Computed values

DFT-r2SCAN gives orthorhombic La2Ir3Al5 (space group Ibam) an imaginary part of the interband dielectric function at 0.5 eV of 54, an imaginary part of the interband dielectric function at 0.75 eV of 38, an imaginary part of the interband dielectric function at 1 eV of 31, an imaginary part of the interband dielectric function at 1.25 eV of 25, an imaginary part of the interband dielectric function at 1.5 eV of 21 and an imaginary part of the interband dielectric function at 2 eV of 16. r²SCAN+rVV10 gives tetragonal In3Te (space group I4/mmm) an imaginary part of the interband dielectric function at 3 eV of 16 and an imaginary part of the interband dielectric function at 5 eV of 3.8. DFT-r2SCAN predicts that orthorhombic LaRu (space group Pnma) has an imaginary part of the interband dielectric function at 0.5 eV of 44, an imaginary part of the interband dielectric function at 0.75 eV of 41, an imaginary part of the interband dielectric function at 1 eV of 39, an imaginary part of the interband dielectric function at 1.25 eV of 37, an imaginary part of the interband dielectric function at 1.5 eV of 34 and an imaginary part of the interband dielectric function at 2 eV of 24. DFT-r2SCAN predicts that Hf6MoPt (space group I4/mmm) has an imaginary part of the interband dielectric function at 0.5 eV of 88, an imaginary part of the interband dielectric function at 0.75 eV of 60, an imaginary part of the interband dielectric function at 1 eV of 33, an imaginary part of the interband dielectric function at 1.25 eV of 26, an imaginary part of the interband dielectric function at 1.5 eV of 21 and an imaginary part of the interband dielectric function at 2 eV of 18. DFT-r2SCAN gives LaCoGa2 (space group Cmcm) an imaginary part of the interband dielectric function at 0.5 eV of 61, an imaginary part of the interband dielectric function at 0.75 eV of 39, an imaginary part of the interband dielectric function at 1 eV of 38, an imaginary part of the interband dielectric function at 1.25 eV of 28, an imaginary part of the interband dielectric function at 1.5 eV of 22 and an imaginary part of the interband dielectric function at 2 eV of 20. DFT-r2SCAN gives tetragonal Ti2Co2CuAl5 (space group P4/mbm) an imaginary part of the interband dielectric function at 3 eV of 19 and an imaginary part of the interband dielectric function at 5 eV of 9.6. DFT-r2SCAN predicts that tetragonal LaPdGa6 (space group P4/mmm) has an imaginary part of the interband dielectric function at 3 eV of 20 and an imaginary part of the interband dielectric function at 5 eV of 6.8. DFT-r2SCAN gives Hf2NiN (space group Cmcm) an imaginary part of the interband dielectric function at 0.5 eV of 68, an imaginary part of the interband dielectric function at 0.75 eV of 39, an imaginary part of the interband dielectric function at 1 eV of 26, an imaginary part of the interband dielectric function at 1.25 eV of 22, an imaginary part of the interband dielectric function at 1.5 eV of 17 and an imaginary part of the interband dielectric function at 2 eV of 17. DFT-r2SCAN predicts that ZrMnCu4 (space group F-43m) has an imaginary part of the interband dielectric function at 0.5 eV of 48, an imaginary part of the interband dielectric function at 0.75 eV of 56, an imaginary part of the interband dielectric function at 1 eV of 37, an imaginary part of the interband dielectric function at 1.25 eV of 27, an imaginary part of the interband dielectric function at 1.5 eV of 23 and an imaginary part of the interband dielectric function at 2 eV of 22. DFT-r2SCAN gives Ba2Mg3GaGe4 (space group P-4m2) an imaginary part of the interband dielectric function at 3 eV of 19 and an imaginary part of the interband dielectric function at 5 eV of 6.3. DFT-r2SCAN predicts that NiCu3Au2 (space group Cmmm) has an imaginary part of the interband dielectric function at 0.5 eV of 30, an imaginary part of the interband dielectric function at 0.75 eV of 51, an imaginary part of the interband dielectric function at 1 eV of 45, an imaginary part of the interband dielectric function at 1.25 eV of 36, an imaginary part of the interband dielectric function at 1.5 eV of 23 and an imaginary part of the interband dielectric function at 2 eV of 15. r²SCAN+rVV10 predicts that hexagonal SrNiSb (space group P-6m2) has an imaginary part of the interband dielectric function at 0.5 eV of 1.6, an imaginary part of the interband dielectric function at 0.75 eV of 32, an imaginary part of the interband dielectric function at 1 eV of 11, an imaginary part of the interband dielectric function at 1.25 eV of 11, an imaginary part of the interband dielectric function at 1.5 eV of 7.4 and an imaginary part of the interband dielectric function at 2 eV of 8.2.